Calculated properties

formula; system; functional; remark; stable charge across the gap of amorphous In2O3 [e]
an O vacancy with added H near the interface of amorphous HfO2 on amorphous In2O3; 5.4 Å into the amorphous HfO2 from interface 1; TASK; "one site in one model; shallow levels aren't counted; the passivant doesn't stay bonded at the defect; includes a wider rearrangement of the stack"; 3